DFT results

compound & space group & method & result \\
\hline
rhombohedral Cs$_{3}$Sb$_{2}$Cl$_{9}$ & R3m & an optimally tuned hybrid (PBE-based) & tuned share of exact exchange at short range 36.1 %; spread of the Wannier function that it's tuned on 1.69 Å² \\
LiZn2AlTe4 & I-42m & r2SCAN+rVV10 & density 4.88 g/cm³; cohesive energy 3.02 eV/atom \\
rhombohedral TiFeMg$_{2}$O$_{6}$ & R3 & DFT-PBE & formation energy -2.34 eV per atom \\
hexagonal Gd$_{2}$CI & P6$_{3}$/mmc & DFT-r2SCAN & bulk modulus 67 GPa \\